First-principles data

4H-SiC(0001) surface with each topmost Si atom terminated by one OH group, band of the Si-O stretch of OH bonded to Si (the lower in wavenumber of 2 such; 6 modes per cell) at the reacting site before the step O-H* + Hf(NMe2)4 → O-Hf(NMe2)3* + HNMe2, 1.0 nm² surface cell
functional: DFT (PBEsol)
remark: an idealized termination
mean length of the stretching bonds: 1.665 Å